Computed values

With DFT-PBEsol, we obtain for Pb(Pt) (11-fold site) in trigonal diplatinum silicide [P31m, #157] (1 of 18 replaced) an energy of substitution of 2.20 eV.
With DFT-PBEsol, we obtain for a (10-11)-oriented trigonal BaZn2Bi2 surface [P-3m1, #164] (slab thickness = 3.6 Å) a surface energy γ of 0.36 J m-2.
Calculations on a (010)-oriented monoclinic bismuth orthotantalate surface [Cm, #8] (slab thickness = 3.9 Å) with HISS yield a computed Eg of 5.14 eV. As measured, bulk BiTaO4 (phase not stated) has a band gap of 2.6 eV.
With DFT-r2SCAN, we obtain for V(P)⁰ (next to 4 In) in trigonal In5AlP2As4 [P3m1, #156] (48-atom supercell, elemental reference states) a defect formation enthalpy ΔHf of 2.71 eV.
Calculations on a (10-10)-oriented hexagonal La2Cu6P3 surface [P-62m, #189] (slab thickness = 12.4 Å) with DFT-PBEsol yield a surface energy γ of 1.03 J m-2.
With PBEsol+DMFT, we obtain for Pd(Au) in tetragonal MnAuZn6 [P4/mmm, #123] (1 of 4 replaced) a maximum PM-phase persistent d-shell moment of 2.807 μB and a largest instantaneous d-electron local moment of 3.054 μB.
Calculations on tetragonal La2NiAl4Ge2 [I4/mmm, #139] with DFT-r2SCAN yield a N(E) within ~0.2 eV of EF of 0.507 states/eV per atom.
With DFT-PBEsol, we obtain for a (100)-oriented orthorhombic CaNi2O5 surface [Pmmn, #59] (slab thickness = 3.6 Å) a largest single-site spin moment (m_max) of 0.578 μB.
With DFT-r2SCAN, we obtain for a (111)-oriented cubic Fe3Sn surface [Pm-3m, #221] (slab thickness = 4.3 Å) a computed Eg of 0.00 eV.
Calculations on a (11-20)-oriented trigonal HfZrBiSb surface [P-3m1, #164] (slab thickness = 4.1 Å) with DFT-PBEsol yield a computed Eg of 0.00 eV.
With vdW-DF-C09, we obtain for a (100)-oriented tetragonal ZrMnPt2 surface [I-4m2, #119] (slab thickness = 5.9 Å) a N(E) within ~0.2 eV of EF of 0.948 states/eV per atom, a spin polarisation near the Fermi level of -11.06 % and a largest single-site spin moment (m_max) of 3.903 μB.
Calculations on Li(Au) in rhombohedral Co2AuSi4 [R-3m, #166] (1 of 4 replaced) with r²SCAN+SOC yield a N(E) within ~0.4 eV of EF of 0.372 states/eV per atom.
Calculations on Ga(Al) in cubic IrCuAl2 [Fm-3m, #225] (1 of 16 replaced) with r²SCAN+SOC yield an energy of substitution of 0.87 eV.
With DFT (LDA), we obtain for Zr3TiNi4Ge4 [P-43m] a TiNiGe–ZrNiGe mixing energy (F-43m endmembers as reference) of 14.22 meV/atom.
Calculations on a (110) thin film of GaSnBi (about 12 Å thick, with indium in place of the outermost gallium) with DFT-HSE06 (remark: doubtful) yield an E_vac − EF of 3.94 eV.
Calculations on monoclinic CuPdAu10 [C2/m, #12] with DFT-PBEsol yield a calculated density of 18.14 g/cm³, a mean interatomic distance between palladium and its 12 nearest neighbouring atoms of 2.837 Å and a mean interatomic distance between copper and its 12 nearest neighbouring atoms of 2.824 Å.
Calculations on a (0001)-oriented rhombohedral FeCu2Al4 surface [R-3m, #166] (slab thickness = 13.2 Å) with WC (remark: doubtful: it includes the strain energy of another functional's geometry) yield a surface energy γ of 1.57 J m-2.
Calculations on rhombohedral Cd7S6Se [R3m, #160] with r²SCANh yield a computed largest energy gap near the Fermi level of 1.755 eV and a computed E_LUMO − E_HOMO of 1.755 eV.
With r²SCAN+D3(BJ), we obtain for a sheet of Ta2W2O11 [R-3m] (1 layer) an ionization energy of 9.27 eV.
With DFT-r2SCAN, we obtain for Ga(Sn) in cubic Zr3SnO8 [P-43m, #215] (1 of 4 replaced) a lattice parameter along the a axis of 5.119 Å, an average distance from the dopant site to its 4 nearest neighbors of 1.872 Å and a relative change in mean atomic volume of -0.547 %.
Calculations on orthorhombic SrAg2Si2 [Fmmm, #69] with TASK yield a N(E) within ~0.4 eV of EF of 0.266 states/eV per atom.
With PBEsol+DMFT, we obtain for a neutral Ta-on-Al antisite (site 1 of 2) in Al2TaNbO8 [C2] (24-atom cell) a maximum PM-phase persistent d-shell moment of 0.929 μB and a largest instantaneous d-electron local moment of 1.531 μB.
Calculations on a neutral Te vacancy (site 2 of 4) in MgCd5S2Te4 [P1] (24-atom cell) with DFT-r2SCAN yield an average outward relaxation of the first-neighbor shell around the defect of -0.350 Å and a maximum atomic displacement in the host lattice of 0.904 Å.
With optB86b-vdW, we obtain for the (11-20) surface of Ir3Si2 [P-3m1] (7.9 Å film) a N(E) within ~0.2 eV of EF of 0.589 states/eV per atom.
With DFT-PBEsol, we obtain for monoclinic Zr4Pt4Si3Ge [Pm, #6] a ΔHf of -1.20 eV/atom.
With DFT-PBEsol, we obtain for a (100)-oriented orthorhombic Ac4CoCl5 surface [Immm, #71] (slab thickness = 6.0 Å) an E_vac − EF of 2.60 eV.
Calculations on trigonal Rh2Ga2Ge [P-3m1, #164] with N12 yield a N(E) within ~0.2 eV of EF of 0.534 states/eV per atom.
With DFT-r2SCAN, we obtain for Sn(Pt) in L12 Fe3Pt [Pm-3m, #221] (1 of 8 replaced) (remark: doubtful) a total magnetic moment per cell of 70.1 μB.
Calculations on rhombohedral TbTlSe2 [R-3m, #166] with DFT-r2SCAN yield a total magnetic moment per atom of 1.50 μ_B/atom.
With PET-OMat-S (machine-learned potential), we obtain for a (010)-oriented orthorhombic IrNi5Zn6 surface [Cmmm, #65] (slab thickness = 6.1 Å) a surface energy γ of 1.55 J m-2.
Calculations on Li substituting for Co in Heusler MnCo2Si [Fm-3m] (1 in 16) with DFT-HSE06 (remark: doubtful: it includes the strain energy of another functional's geometry) yield an energy of substitution of 0.80 eV.
With DFT-HSE06, we obtain for monoclinic RuAsSe [P21, #4] a computed largest energy gap near the Fermi level of 1.695 eV and a computed E_LUMO − E_HOMO of 1.695 eV.